Computed values

compound  symmetry  case  theory  remark  classical e⁻ capture barrier (CCD curve crossing, q_initial = +3) [eV]
beta-Ga2O3  C2/m  Re on Ga's site, on the Ga site with 6 O neighbours at a mean 2.00 Å, net spin 1 μB at charge +3 and 2 μB at charge +2  r2SCAN  from an extrapolated curve; such barriers missed their lab check, and real ones can be far lower  0.83